Calculated properties

Q: What does r2SCAN meta-GGA give for amorphous SiO<sub>2</sub>/largely crystalline HfO<sub>2</sub> with a layer of La-Pa oxide containing 50% La and 50% Pa (remark: a learned potential made the glass)?
A: The Vth change is -0.387 V, the thickness increase is 3.163 Å and the energy per cation relative to the crystalline oxide is -0.209 eV.

Q: What does r2SCAN meta-GGA give for amorphous SiO<sub>2</sub>/largely crystalline HfO<sub>2</sub> with a layer of Ba-Ca oxide containing 50% Ba and 50% Ca (remark: a learned potential made the glass)?
A: The Vth change is -1.093 V, the thickness increase is 2.566 Å and the energy per cation relative to the crystalline oxide is -1.103 eV.

Task: estimate the r2SCAN meta-GGA result for amorphous SiO2/largely crystalline HfO2 with an oxide layer of 50% Hg and 50% Sn (remark: a learned potential made the glass).
Answer: Vth change -0.387 V, thickness increase 2.672 Å and energy per cation relative to the crystalline oxide 0.333 eV

Task: estimate the r2SCAN meta-GGA result for amorphous SiO<sub>2</sub>/largely crystalline HfO<sub>2</sub> with a layer of Ho-Lu oxide containing 50% Ho and 50% Lu (remark: a learned potential made the glass).
Answer: Vth change -0.219 V, thickness increase 2.467 Å and energy per cation relative to the crystalline oxide 0.065 eV

Q: What does r2SCAN meta-GGA give for amorphous SiO<sub>2</sub>/largely crystalline HfO<sub>2</sub> with a layer of Sn-Nb oxide containing 75% Sn and 25% Nb (remark: a learned potential made the glass)?
A: The Vth change is -0.129 V, the thickness increase is 2.932 Å and the energy per cation relative to the crystalline oxide is 0.614 eV.

Task: estimate the r2SCAN meta-GGA result for amorphous SiO<sub>2</sub>/largely crystalline HfO<sub>2</sub> with a layer of Mo-Pr oxide containing 50% Mo and 50% Pr (remark: a learned potential made the glass).
Answer: Vth change -0.447 V, thickness increase 3.603 Å and energy per cation relative to the crystalline oxide -0.472 eV

Task: estimate the r2SCAN meta-GGA result for an a-SiO<sub>2</sub>/mostly crystalline HfO<sub>2</sub> interface with a 50/50 Dy/In mixed-oxide layer at 3.6×10¹⁴ cations per cm² (remark: a learned potential made the glass; this method failed its lab check).
Answer: Vth change -0.118 V, thickness increase 1.264 Å and energy per cation relative to the crystalline oxide 0.205 eV

Task: estimate the r2SCAN meta-GGA result for amorphous SiO<sub>2</sub>/largely crystalline HfO<sub>2</sub> with a layer of Ga-Ba oxide containing 75% Ga and 25% Ba (remark: a learned potential made the glass).
Answer: Vth change -0.390 V, thickness increase 2.320 Å and energy per cation relative to the crystalline oxide -0.302 eV

Q: What does r2SCAN meta-GGA give for amorphous SiO<sub>2</sub>/largely crystalline HfO<sub>2</sub> with a layer of Ac-Gd oxide containing 75% Ac and 25% Gd (remark: a learned potential made the glass)?
A: The Vth change is -0.620 V, the thickness increase is 3.186 Å and the energy per cation relative to the crystalline oxide is -0.596 eV.

Task: estimate the r2SCAN meta-GGA result for amorphous SiO2/largely crystalline HfO2 with an oxide layer of 50% Lu and 50% Sr (remark: a learned potential made the glass).
Answer: Vth change -0.801 V, thickness increase 2.455 Å and energy per cation relative to the crystalline oxide -0.509 eV

Q: What does r2SCAN meta-GGA give for amorphous SiO2/largely crystalline HfO2 with an oxide layer of 75% Tm and 25% In (remark: a learned potential made the glass)?
A: The Vth change is -0.171 V, the thickness increase is 2.514 Å and the energy per cation relative to the crystalline oxide is 0.237 eV.

Task: estimate the r2SCAN meta-GGA result for an a-SiO<sub>2</sub>/mostly crystalline HfO<sub>2</sub> interface with a 50/50 Ra/Zr mixed-oxide layer at 10.9×10¹⁴ cations per cm² (remark: a learned potential made the glass; this method failed its lab check).
Answer: Vth change -0.946 V, thickness increase 4.781 Å and energy per cation relative to the crystalline oxide -0.462 eV

Task: estimate the r2SCAN meta-GGA result for amorphous SiO<sub>2</sub>/largely crystalline HfO<sub>2</sub> with a layer of B-Sn oxide containing 75% B and 25% Sn (remark: a learned potential made the glass).
Answer: Vth change -0.013 V, thickness increase 2.352 Å and energy per cation relative to the crystalline oxide 0.332 eV

Task: estimate the r2SCAN meta-GGA result for amorphous SiO<sub>2</sub>/largely crystalline HfO<sub>2</sub> with a layer of Ce-Zr oxide containing 50% Ce and 50% Zr (remark: a learned potential made the glass).
Answer: Vth change -0.404 V, thickness increase 2.827 Å and energy per cation relative to the crystalline oxide 0.473 eV

Q: What does r2SCAN meta-GGA give for amorphous SiO<sub>2</sub>/largely crystalline HfO<sub>2</sub> with a layer of Al-Nb oxide containing 75% Al and 25% Nb (remark: a learned potential made the glass)?
A: The Vth change is 0.291 V, the thickness increase is 2.308 Å and the energy per cation relative to the crystalline oxide is 0.300 eV.

Task: estimate the r2SCAN meta-GGA result for an a-SiO<sub>2</sub>/mostly crystalline HfO<sub>2</sub> interface with a layer of Al oxide at a coverage of 10.9×10¹⁴ cations/cm² (remark: a learned potential made the glass; this method failed its lab check).
Answer: Vth change 0.295 V, thickness increase 2.926 Å and energy per cation relative to the crystalline oxide 0.396 eV